Computed values

[HSE] Ti₄CuGa [I422]: electronic density of states near the Fermi level (within about 0.2 eV) = 0.905 states/eV per atom
[PET-OMat-S (machine-learned potential)] CdHg2Zn2Se5 [I-4m2], +2% biaxial strain in the (001) plane (remark: without LO-TO splitting): ω_max(Γ) = 194 cm^-1
[r²SCAN] AcBr₂I [Cmcm], +2% [010] uniaxial strain (remark: without LO-TO splitting): ω_max(Γ) = 145 cm^-1
[SCAN+rVV10] In₂GaPAs₂ [P3m1] (remark: doubtful: the gap is so narrow that the bands may be crossed or inverted): calculated Eg = 0.1 eV
[LDA] CoIr₂Si₆ [P-3m1]: electronic density of states near the Fermi level (within about 0.2 eV) = 0.323 states/eV per atom
[optB86b-vdW] Zn3CdS2Se2 [Cm] (remark: doubtful: it includes the strain energy of another functional's geometry): mixing energy relative to Cd₂SSe and Zn₂SSe in the Cm structure = 8.427 meV/atom
[r²SCAN] VAsO₅ (vanadium(V) oxide arsenate) [P4/nmm]: hole effective mass (harmonic mean over directions) = 1.863 m₀
[GGA-PBEsol] V₂CN [Amm2], cell parameters taken from Ta₂CN: calculated Eg = 0.0 eV